crystal  symmetry  functional  atomic volume [A^3/atom]
TiAs  P63/mmc  PET-OMat-S (machine-learned potential)  17.5